Computed values

O vacancy with added 2 H near the interface of orthorhombic Hf0.5Zr0.5O2(100) on amorphous SiO2, 0.3 Å into the orthorhombic Hf0.5Zr0.5O2 from interface 1 by HSE06 hybrid DFT (remark: one site in one model; a metastable level; this method missed its lab check) => transition level above valence band of orthorhombic Hf0.5Zr0.5O2 (0/-1) 5.14 eV, transition level above valence band of orthorhombic Hf0.5Zr0.5O2 (-1/-2) 4.79 eV